Calculated properties

ZnPtAgGa in F-43m
functional: MACE-MPA-0 (machine-learned potential)
cell volume per atom: 16 Å³ per atom

bcc tin, at 0.5 GPa
functional: LDA
remark: doubtful
enthalpy relative to the Pm-3m phase: -13.48 meV per atom

CdSn4S5 in I4/mmm, -0.75% biaxial strain in the (001) plane
functional: GGA-PBEsol
out-of-plane strain ε_⊥ for the (001) orientation: 0.185 %

manganese(II) iodide, 2D form, -2% uniaxial strain along a shortest lattice vector
functional: GGA-PBEsol
electron affinity: 4.2 eV

Fe2Co2PtNi7 in Pmm2, +3% biaxial strain in the (001) plane
functional: PET-OMat-S (machine-learned potential)
cell volume per atom: 12 Å³ per atom

Fe3CoNi in R3m
functional: MACE-MPA-0 (machine-learned potential)
C11: 236.8 GPa
C12: 109.1 GPa
C13: 85.86 GPa
C33: 281.0 GPa
C44: 31.39 GPa

FeSi-type RuGe
functional: GGA-PBE
unit-cell edge length a: 4.888 angstrom
theoretical density: 9.878 g/cm³
mean nearest-neighbour (NN) spacing: 2.470 angstrom
minimum first-shell distance around Ru: 2.470 angstrom
distance from Ru to its farthest first-shell neighbor: 2.994 angstrom
experiment: a = 4.846 Å (FeSi type, x-ray diffraction)

La2FeAlO6 in P4/mmm
functional: GGA-PBEsol
cell volume per atom: 11 Å³ per atom